First-principles data

| compound | space group | case | functional | result |
|---|---|---|---|---|
| Sr6ZnRu2O12 | C2/m, #12 | 99Ru Mössbauer effect | r2SCAN | isomer shift at Ru nuclei with respect to a metallic Ru absorber 0.07 mm/s; nuclear quadrupole coupling constant of ruthenium 0.07 mm/s; Ru-site Vzz 0.89 ×10²¹ V/m²; quadrupole asymmetry parameter for ruthenium 0.76 |
| Ca2NiRuSn4 | Amm2 | 99Ru Mössbauer spectrum | r2SCAN | isomer shift at Ru nuclei with respect to a metallic Ru absorber -0.52 mm/s; nuclear quadrupole coupling constant of ruthenium -0.30 mm/s; Ru-site Vzz -3.92 ×10²¹ V/m²; quadrupole asymmetry parameter for ruthenium 0.89 |
| ScRuGa2 | Fm-3m, #225 | 99Ru Mössbauer effect | r2SCAN | isomer shift at Ru nuclei with respect to a metallic Ru absorber -0.46 mm/s; nuclear quadrupole coupling constant of ruthenium 0.00 mm/s |
| Ca2RuCu3Ga4 | P-4m2 | 99Ru Mössbauer spectrum | r2SCAN | isomer shift at Ru nuclei with respect to a metallic Ru absorber -0.40 mm/s; nuclear quadrupole coupling constant of ruthenium 0.00 mm/s; Ru-site Vzz -0.008 ×10²¹ V/m²; quadrupole asymmetry parameter for ruthenium 0.00 |
| Sc2MgRuC | P4/mmm | 99Ru Mössbauer spectrum | r2SCAN | isomer shift at Ru nuclei with respect to a metallic Ru absorber -0.03 mm/s; nuclear quadrupole coupling constant of ruthenium -1.49 mm/s; Ru-site Vzz -19.2 ×10²¹ V/m²; quadrupole asymmetry parameter for ruthenium 0.00 |
| RuInSn | P4/nmm, #129 | 99Ru Mössbauer effect | r2SCAN | isomer shift at Ru nuclei with respect to a metallic Ru absorber -0.69 mm/s; nuclear quadrupole coupling constant of ruthenium -0.02 mm/s; Ru-site Vzz -0.27 ×10²¹ V/m²; quadrupole asymmetry parameter for ruthenium 0.00 |
| Sc5RuCu4 | P4/mmm, #123 | 99Ru Mössbauer effect | r2SCAN | isomer shift at Ru nuclei with respect to a metallic Ru absorber -0.04 mm/s; nuclear quadrupole coupling constant of ruthenium 0.40 mm/s; Ru-site Vzz 5.11 ×10²¹ V/m²; quadrupole asymmetry parameter for ruthenium 0.00 |
| Sc3RuGa3Si2 | P-62m, #189 | 99Ru Mössbauer effect | r2SCAN | isomer shift at Ru nuclei with respect to a metallic Ru absorber -0.33 mm/s; nuclear quadrupole coupling constant of ruthenium 0.25 mm/s; Ru-site Vzz 3.28 ×10²¹ V/m²; quadrupole asymmetry parameter for ruthenium 0.00 |